Simulation summary

formula & symmetry & case & method & result \\
\hline
GaAuLi$_2$ & F-43m, No. 216 & at 5 gigapascals & r2SCAN+SOC & density of states within about 0.2 eV of the Fermi level 0.268 states/eV per atom; mean Fermi velocity 10.83 10⁵ m/s \\
MoWTaP$_3$ & P3m1, No. 156 & - & PBEsol & density of states within about 0.2 eV of the Fermi level 0.448 states/eV per atom; Drude plasma energy (mean over directions) 4.574 eV; Drude plasma energy (in the basal plane) 4.231 eV; Drude plasma energy (along c) 5.193 eV; resistivity times mean free path, ρλ (mean over directions) 12.71 10⁻¹⁶ Ω m²; resistivity times mean free path, ρλ (in the basal plane) 13.88 10⁻¹⁶ Ω m² \\
AlAuTeSe & P4/nmm, No. 129 & - & LDA (VWN) & density of states within about 0.2 eV of the Fermi level 0.252 states/eV per atom \\
AgInCuSn & Pm & at 3 GPa & PBE & density of states within about 0.2 eV of the Fermi level 0.336 states/eV per atom \\